Simulation summary

1. Ge at the hcp Ru (21-31) twin grain boundary, area per solute atom of 0.93 nm²: r2SCAN meta-GGA (remark: not checked against measurements; the host has moments that may be an artifact) segregation energy to the free surface, referenced to a substitutional solute in bulk Ru, without solute migration to another surface site after cleavage (negative favours segregation) -2.38 eV